Simulation summary

Within RPBE//r2SCAN+rVV10, the (0001) surface of β-Si₃N₄ bearing 6.0 OH and 6.0 NH per nm², after 4.0 OH per nm² were replaced by F (in-plane supercell area: 1.50 nm2) (remark: the starting surface has a lower form) is found to have a vacuum-level shift ΔE_vac from the unmodified surface, with the slab-interior potential as reference of -0.24 eV.

Within rev-vdW-DF2//r2SCAN+rVV10, initially clean Si(111)-(2×2) adatom–rest-atom surface after adsorption of 1.3 H atoms per nm² (in-plane supercell area: 1.53 nm2) (remark: r2SCAN+rVV10 missed its lab check on level shifts) is found to have a vacuum-level shift ΔE_vac from the unmodified surface, with the slab-interior potential as reference of -0.06 eV.

Within rev-vdW-DF2//r2SCAN+rVV10, the initially clean α-Al₂O₃(0001) surface with 0.7 O atoms per nm² each replaced by 2 Cl (in-plane supercell area: 1.37 nm2) is found to have a vacuum-level shift ΔE_vac from the unmodified surface, with the slab-interior potential as reference of 1.21 eV.

initially bare a-HfO₂ with 0.8 HCl adsorbed per nm² (in-plane supercell area: 1.20 nm2) was studied in HSE06//r2SCAN+rVV10 (remark: one patch of a glass that a learned potential made), where its vacuum-level shift ΔE_vac from the unmodified surface, with the slab-interior potential as reference equals 0.09 eV.

AlN(10-10), with one OH on each top Al and one H on each top N, after adsorbing 4.3 HCl per nm² (0.93 nm² cell) was studied in rev-vdW-DF2//r2SCAN+rVV10 (remark: a rebuilt layer, which a real surface needn't reach; the starting surface has a lower form), where its vacuum-level shift ΔE_vac from the unmodified surface, with the slab-interior potential as reference equals 1.62 eV.

the initially bare (-111) surface of monoclinic ZrO₂ with sulfur replacing 10.5 oxygen atoms per square nanometer (in-plane supercell area: 1.33 nm2) was studied in r2SCAN+rVV10 (remark: a rebuilt layer, which a real surface needn't reach), where its vacuum-level shift ΔE_vac from the unmodified surface, with the slab-interior potential as reference equals 1.26 eV.

In₂O₃(111) (bixbyite, initially clean) + 10.1 H(ads) per nm² (in-plane supercell area: 1.78 nm2) was studied in r2SCAN+rVV10 (remark: a rebuilt layer, which a real surface needn't reach; electrons probably enter the slab's conduction band, so it's sensitive to the cell and method), where its vacuum-level shift ΔE_vac from the unmodified surface, with the slab-interior potential as reference equals -1.15 eV.

Within r2SCAN+rVV10, a rearranged, otherwise clean β-Ga₂O₃(010) slab with HBr adsorbed at an areal density of 2.9 nm⁻² (in-plane supercell area: 1.37 nm2) is found to have a vacuum-level shift ΔE_vac from the unmodified surface, with the slab-interior potential as reference of -0.09 eV.

Within RPBE//r2SCAN+rVV10, Si0.5Ge0.5(100)-(2×1), with one H on each dimer atom, after adsorbing 19.6 O per nm² (1.23 nm² cell) (remark: a rebuilt layer, which a real surface needn't reach; one random arrangement of the alloy; r2SCAN+rVV10 missed its lab check on level shifts) is found to have a vacuum-level shift ΔE_vac from the unmodified surface, with the slab-interior potential as reference of 0.21 eV.

Within r2SCAN+rVV10, GaN(10-10), bare before modification, with each of 2.0 N per nm² replaced by 3 Cl (in-plane supercell area: 0.99 nm2) is found to have a vacuum-level shift ΔE_vac from the unmodified surface, with the slab-interior potential as reference of 1.96 eV.

hydroxylated wurtzite ZnO(0001) (5.6 bridging OH/nm²) with 3.7 OH/nm² exchanged for Cl (in-plane supercell area: 1.08 nm2) was studied in rev-vdW-DF2//r2SCAN+rVV10 (remark: the polar slab has an unscreened field), where its vacuum-level shift ΔE_vac from the unmodified surface, with the slab-interior potential as reference equals 2.21 eV.

Within RPBE//r2SCAN+rVV10, initially bare anatase TiO2(101), after replacing 0.9 O per nm² by S (in-plane supercell area: 1.16 nm2) is found to have a vacuum-level shift ΔE_vac from the unmodified surface, with the slab-interior potential as reference of 0.18 eV.

Within RPBE//r2SCAN+rVV10, silanol-terminated alpha-cristobalite SiO₂ (101) surface (4.9 single OH/nm²) after a HF uptake of 0.6 molecules/nm² (in-plane supercell area: 1.63 nm2) is found to have a vacuum-level shift ΔE_vac from the unmodified surface, with the slab-interior potential as reference of 0.15 eV.